(100) GeSc2Te4 surface (No. 119), 5.8 Å film by HSE06 hybrid DFT => computed band gap 1.29 eV
calcium silver bismuth selenide Ca2AgBiSe4 (No. 10), point defect V_Bi^{0}, 32-atom cell by r2SCAN meta-GGA (remark: doubtful: the moment doesn't fit the electron count, so bands are partly filled on this k-mesh) => net spin moment of the cell 1.569 μB, largest spin moment on one atom 0.124 μB
ordered In0.5Ga0.5Bi (No. 122) by r2SCAN+rVV10 (remark: doubtful: it includes the strain energy of another functional's geometry) => energy of formation -0.01 eV/atom
Sc3In2GaN6 (P-3m1), O substituting for N (next to 3 Ga and 3 In), 1 in 18 by BEEF-vdW => computed widest gap near the Fermi level 0.699 eV, computed gap between filled and empty levels 0.000 eV
strontium nickel zinc phosphide Sr2NiZn2P3 (No. 194), point defect Cu_Zn, 1 in 12 by r2SCAN meta-GGA (remark: doubtful: two programs disagree under PBEsol) => net spin moment of the cell 2.112 μB
Hg3Zn3SeTe5 (No. 6), point defect Sb_Hg (site 2 of 3), 1 in 6 by DFT (PBEsol) (remark: doubtful) => substitution energy 1.69 eV
yttrium selenide Y3Se2 (No. 167) by r2SCAN+D3(BJ)-ATM => density of states within about 0.2 eV of the Fermi level 0.755 states/eV per atom
magnesium cadmium zinc oxide MgCd2Zn5O8 (No. 6), point defect V_O^{0} (site 3 of 8), 32-atom cell by r2SCAN meta-GGA => mean outward shift of the defect site's first shell of neighbours -0.151 Å, largest shift of a host atom 0.297 Å
Hf-Ni-Au compound HfNi4Au (No. 216), point defect Au_Ni^{0}, 24-atom cell by HISS => density of states within about 0.4 eV of the Fermi level 0.394 states/eV per atom
Ga6AlAs7 (Imm2), Ge substituting for As (site 2 of 4), 1 in 14 by r2SCAN meta-GGA => lattice constant a 3.998 Å, lattice constant b 28.16 Å, lattice constant c 5.674 Å, mean distance from the doped site to its 4 nearest neighbours 2.433 Å, change in volume per atom 0.186 %
lanthanum nickel sulfide La2NiS (No. 63), (001) surface plane, 8.2 Å film by HISS (remark: doubtful: it includes the strain energy of another functional's geometry) => surface energy 1.03 J/m2
MgZn2-type ScTc2, point defect V_Sc^{0}, 36-atom cell, Sc-rich by PET-OMAD-S (machine-learned potential) => defect formation energy 4.60 eV